DFT results

Compound; Symmetry; System; Functional; Remark; Result; measured
bare W(110) surface; -; "reaction HfCp(NMe2)3 → Hf(C5H5)(NMe2)2* + NMe2* (HfCp(NMe2)3 = (cyclopentadienyl)tris(dimethylamido)hafnium) at a full inhibitor layer of 1-hexyne (bound by BuCCH → C6H9* + ½ H2; 5.4 per nm²), 1.48 nm² of surface per supercell"; r²SCAN+rVV10; "not checked against measurements; from a constrained structure, not a true saddle"; "transition-state level, with the zero of energy at the separated reactants 9.34 eV; energy barrier with respect to the adsorbed state 9.98 eV; shift of the transition-state energy by the inhibitor, inhibited less uninhibited surface, each at its best site 12.30 eV"; -
reaction Mo(N(CH3)2)2* → Mo(N(CH3)2)* + N(CH3)2* on Si-terminated tetragonal MoSi2(112); -; -; optB88-vdW//rev-vdW-DF2; this method puts whole depositions too far uphill; ΔEr (each adsorbed species calculated separately) 0.26 eV; -
Si2 adsorbed on the Al/Ni termination of NiAl(110); -; -; r²SCAN+rVV10//rev-vdW-DF2; the same calculation in rev-vdW-DF2 missed its lab check; reaction energy of formation from gaseous SiH4 and gaseous H2 -0.17 eV; -
beta-Ga2O3; C2/m; interstitial Ga, charge +2, spin 1/2, about Cs symmetry; r²SCAN on HSE06 geometries; this charge is never the stable one; "combined contribution of all gallium atoms to the net spin magnetisation 0.49 electrons; combined contribution of all oxygen atoms to the net spin magnetisation 0.51 electrons"; -
zinc-blende indium monoarsenide; -; iron-on-indium substitution, neutral defect with 5 unpaired electrons; GGA-PBEsol; the host's gap nearly or wholly closes in this functional; on-site IFC of Fe (isotropic) 8.2 eV/Å²; -
the first intermediate in the aqueous cleavage of the Si-N bond of Si(NH2)3-NHCH3 (a cluster model of SiCN) by OH⁻; -; "3 further explicit waters, etchant at 1 mol/L, associative path; at this point: adduct"; B3LYP-D4/C-PCM; -; "r(Si–N_leaving) 1.895 Å; new Si–O bond length 1.820 Å; bond angle between the newly attached and departing groups 178 degrees"; -
amorphous multicomponent oxide with In, Ga and Zn cations in a mole ratio of 2:1:2; -; "O atom (bonded to 2 In and 2 Zn; 2.70 Å from the defect) at an O vacancy holding one H (charge +1; as H on metal; the missing O was bonded to 3 In; nearest metals In at 2.1 Å, In at 2.1 Å, In at 2.6 Å, In at 3.3 Å and Zn at 3.5 Å)"; HSE06 on r²SCAN geometries; "such values missed their lab check; a learned potential made the glass"; ¹⁷O quadrupolar coupling constant C_Q -1.93 MHz; -
gaseous Sb(OEt); -; name: ethoxoantimony; r²SCAN-D4//ωB97X-D3(BJ); the singlet is spin-contaminated, so the true gap is probably about twice this; ΔE_elec(singlet − triplet) 0.25 eV; -
V_O with 2 added H near the a-Al2O3/a-SiO2 interface; -; 2.1 Å deep in a-Al2O3, measured from interface 1; HISS; "one site in one model; an unsure charge correction; a lower structure may be missing; not checked against measurements"; passivation reaction energy referenced to H2 molecules, with the Fermi level at mid-gap of amorphous Al2O3 (negative = exothermic) 0.37 eV; -
rock-salt tantalum(IV) carbide; -; -; r²SCAN with spin–orbit coupling; "not checked against measurements; the phonons aren't converged"; "e-ph coupling constant 1.08; λtr 1.54; logarithmic average phonon frequency ω_log 17.7 meV"; electron–phonon coupling constant = 0.62
amorphous multicomponent oxide with In, Ga and Zn cations in a mole ratio of 1:1:2; -; "O atom (bonded to 2 In and 2 Zn; 3.40 Å from the defect) at an O vacancy holding one H (charge -1; as H on metal; the missing O was bonded to 3 In and 1 Zn; nearest metals Zn at 1.9 Å, In at 2.2 Å, In at 2.6 Å, In at 3.1 Å and Zn at 3.7 Å)"; r²SCAN; "such values missed their lab check; a learned potential made the glass; metals trap two of the electrons, and in HSE06 such forms are almost never as stable as charge +1; includes a lasting rearrangement of the glass; the sign means little, as η is near 1"; "¹⁷O quadrupolar coupling constant C_Q -1.56 MHz; EFG asymmetry parameter η 0.96"; -
SnO2 (tetragonal, P42/mnm) with 2.08% Cl occupancy of the O site (1.1×10²¹ cm⁻³); -; host at its undoped r2SCAN lattice constants, regularly spaced neutral dopants with local mm2 symmetry, without spin-orbit effects; r²SCAN; "not checked against measurements; another form is close in energy, and other methods may prefer it"; rms electron–impurity matrix element times supercell volume at momentum transfer 0.65 Å⁻¹, 1.50 eV from the band edge 48 eV Å³; -
CHCHNH adsorbed on Si-terminated NiSi2(111); -; -; optB88-vdW//rev-vdW-DF2; the same calculation in rev-vdW-DF2 missed its lab check; formation energy referenced to gas-phase CH4, NH3 and H2 1.87 eV; -
SiHMe3 adsorbed on hydroxylated α-Al2O3(0001), with 15.3 bridging OH per nm²; -; molecularly adsorbed at 0.73 per nm²; HSE06-D3//r²SCAN+rVV10; not checked against measurements; adsorption energy, negative when adsorption is favourable -0.52 eV; -
reactant complex for gas-phase oxidative addition of SiH2Cl2 to Co(CO)3 to give CoH(SiHCl2)(CO)3; -; spin-1/2 state; ωB97X-D3(BJ); -; "Si–H distance (bond broken in the reaction) 1.47 Å; silicon-hydrogen bond order from Mayer analysis for the bond that the reaction breaks 0.94; Co-Si bond distance (bond that forms during the reaction) 2.28 Å; Co-Si Mayer bond order (bond formed by the reaction) 0.74; Co-H bond distance (bond that forms during the reaction) 3.16 Å; Co-H Mayer bond order (bond formed by the reaction) 0.00"; -
low-density amorphous structure of InGaZnO4 at 5.53 grams per cubic centimetre; -; "O atom (neighbours Ga at 1.88 Å (which has 4 O), Zn at 1.89 Å (3 O), Zn at 2.07 Å (5 O); 2.48 Å from the defect) with the most spin in its sphere at interstitial H (charge 0; as H on metal; nearest metals Zn at 1.7 Å, Zn at 1.8 Å, Ga at 3.1 Å, Zn at 3.4 Å and Ga at 3.6 Å)"; HSE06 on r²SCAN geometries; "a learned potential made the glass; the structure isn't a minimum in HSE06; this form is never the stable one in HSE06"; "¹⁷O Fermi contact term -33.0 MHz; ¹⁷O hyperfine principal value (smallest in magnitude) 16.0 MHz; principal ¹⁷O hyperfine coupling constant of intermediate magnitude 18.0 MHz; largest-magnitude ¹⁷O A-tensor principal component -133 MHz"; -